Ir (Fm-3m), under a constant hydrostatic tension of 2 GPa, in tension along [111], other stresses relaxed, stress and strain counted from the hydrostatic state | r²SCAN | min. phonon freq. (5% tensile strain, small-supercell q-points, excl. Γ acoustic modes, imaginary if < 0) 2.05 THz
amorphous oxide of In and Ga in the atomic ratio 1:1, Ga atom (neighbours O at 1.88, 1.91, 1.91, 1.93 and 1.94 Å; nearest metal Ga at 2.92 Å), defect-free, quenched sample 3 | HSE06 ΔSCF on r2SCAN geometries (remark: not checked against measurements; a learned potential made the glass) | Ga 2p core-level shift (CLS) from the mean Ga binding energy in the pristine film -0.04 eV
α-quartz SiO2(0001) with 9.7 geminal silanols per nm², then modified (added HF: 0.7 per nm²), recoil ejection of F from the surface, kick along the outward normal to the F atom, which has 1 F-Si bond to the surface and lies 2.44 Å below the highest atom, 1.44 nm² cell at 0 K, one trajectory after a recoil of 10.22 eV | r2SCAN molecular dynamics | displacement of F along the outward surface normal after 5.39 fs 0.54 Å | displacement of F along the outward surface normal after 11.33 fs 1.07 Å | displacement of F along the outward surface normal after 16.97 fs 1.50 Å | displacement of F along the outward surface normal after 25.81 fs 2.07 Å | displacement of F along the outward surface normal after 34.54 fs 2.53 Å | displacement of F along the outward surface normal after 45.2 fs 3.02 Å
the reaction MoCp(CO)2* → MoCp(CO)* + CO* on Mo(321) | harmonic transition-state theory on r2SCAN+rVV10//rev-vdW-DF2 (remark: the same calculation in rev-vdW-DF2 missed its lab check on barriers; the saddle has no imaginary mode on a rigid slab) | base-10 logarithm of the forward reaction rate constant in s⁻¹ at 200 °C 10.3 | base-10 logarithm of the forward reaction rate constant in s⁻¹ at 300 °C 10.7 | base-10 logarithm of the forward reaction rate constant in s⁻¹ at 400 °C 11.0 | base-10 logarithm of the per-site reverse rate constant in s⁻¹ at 300 °C and unit coverages 7.0
gaseous AlCl3(NH3), name: amminetrichloroaluminium | ωB97X-D3(BJ) | E_ZPE 1.212 eV | harmonic frequency of the softest vibrational mode 94 cm-1 | highest harmonic vibrational frequency 3594 cm-1
SrTiO3 (perovskite), (111) film clamped to the lattice of SrVO3, space group P-1, pseudocubic axes a ≤ b ≤ c | r2SCAN+rVV10 (remark: not checked against measurements; from finite fields, so perhaps 2-3% low) | a-axis high-frequency permittivity ε∞ 5.59 | electronic dielectric constant ε∞ along b 5.59 | high-frequency dielectric constant along c 5.58
gas-phase dissociative electron attachment e⁻ + GeCl3(OSiMe3) → GeCl3 + OSiMe3⁻ | B2GP-PLYP-D3(BJ)//ωB97X-D3(BJ) (remark: not checked against measurements) | thermochemical reaction threshold ΔE(0 K) 1.60 eV
β-Si3N4(0001) covered with NH2 (6.0 nm⁻²) and NH (6.0 nm⁻²), band of the C-H stretch of CH3 bonded to N (mixed with the symmetric C-H stretch of CH3 bonded to N; the 3rd highest in wavenumber of 3 such; 2 modes per cell) at the reacting site after the step N-H* + Hf(NMe2)4 → N-Hf(NMe2)3* + HNMe2, 1.5 nm² cell | rev-vdW-DF2 (remark: not checked against measurements; the product may have lower forms) | surface-normal component of the infrared intensity per cell 6.0 km/mol
CH3CHC(O)CHCHCHC* + O* → CH2CHC(O)CHCHCHC* + OH* on Rh(111) | rev-vdW-DF2 (remark: not checked against measurements) | surface reaction energy ΔE, each adsorbate in its own cell 0.12 eV
amorphous oxide of In and Zn in the atomic ratio 1:1, In atom (bonded to 5 O; 3.63 Å from the defect) at an O vacancy holding one H (charge -1; as H on metal; the missing O was bonded to 4 In; nearest metals In at 1.9 Å, In at 2.1 Å, In at 2.3 Å, In at 2.6 Å and Zn at 3.1 Å) | LAK on r2SCAN geometries (remark: such values missed their lab check, which had only other elements; a learned potential made the glass; it may ionize in a larger cell; metals trap two of the electrons, and in HSE06 such forms are almost never as stable as charge +1) | ¹¹⁵In quadrupolar coupling constant C_Q 187 MHz
sinoite (Si2N2O), H_i–V_O complex, charge +1, Cs symmetry, atom: the defect's H, with 2 Si as neighbours | r²SCAN (remark: the H fills the vacancy) | Si–H–Si valence angle 160 degrees
a free-standing (111) film of 5 cation layers cut from polar orthorhombic (Pca21) HfO2, polar axis c, at +1.5% biaxial strain, bare | LDA on r2SCAN+rVV10 geometries (remark: not checked against measurements; includes the effect of the field from its faces' net charge) | surface excess energy per unit area, averaged over both sides and referenced to the equally strained crystal 1.685 J m⁻² | energy relative to the unstrained bulk monoclinic (P21/c) phase 571.0 meV per cation